Simulation summary

formula & symmetry & case & functional & remark & result \\
\hline
ordered WSe1.5Te0.5 & - & 2D sheet, +2% biaxial strain in its plane & PBE & doubtful & VBM depth below vacuum 5.26 eV \\
Fe2VAs3O12 & Cmm2 & - & PBE+U & - & atomic volume 10.2 Å3/atom \\